Simulation summary

r²SCAN run on PdSb2O4 [P4/ncc, #130] finished: O NQCC (absolute value) = 5.51 MHz, highest O NQR frequency = 1.64 MHz